parascandolaite (potassium magnesium trifluoride), neutral point defect V_Mg, supercell size: 40 atoms; PBE+D3(BJ); net spin moment of the cell: 1.977 μB; largest spin moment on one atom: 0.209 μB
rhombohedral C1 Ge1 Sn2 [No. 160]; DFT (LDA); volume: 21 Å³ per atom
trigonal ordered NiSe0.5S0.5 [No. 156], point defect B_S, 1 of 9 replaced; DFT-PBEsol; substitution energy: 0.9 eV
tetragonal Al1 Bi1 Ca4 [No. 99], point defect Sr_Ca (5-fold site), 1 of 16 replaced; DFT-PBE; lattice constant a: 4.881 Å; lattice constant c: 8.501 Å; mean distance from the doped site to its 5 nearest neighbours: 3.544 Å; change in volume per atom: 1.177 %
GeSi4C5 [P3m1], neutral C vacancy (site 1 of 5), 40-atom cell; HSE06@PBE; calculated widest gap near the Fermi level: 1.067 eV; calculated gap between filled and empty levels: 0.442 eV
TiN (titanium mononitride), (11-20)-cut slab, ca. 7 Å thick, outermost titanium exchanged for molybdenum; DFT-PBE; density of states within about 0.2 eV of the Fermi level: 0.665 states/eV per atom
hexagonal ordered NbS0.5Se1.5 [No. 187], neutral point defect H_i, supercell size: 36 atoms; PBE+D3(BJ) (remark: doubtful); density of states within about 0.4 eV of the Fermi level: 0.636 states/eV per atom
trigonal C2 Nb1 Si1 [No. 156]; DFT-PBE; lattice constant a: 3.219 Å; lattice constant c: 11.02 Å; density: 4.870 g/cm³; mean distance to the nearest neighbour: 1.975 Å; shortest distance between two atoms: 1.919 Å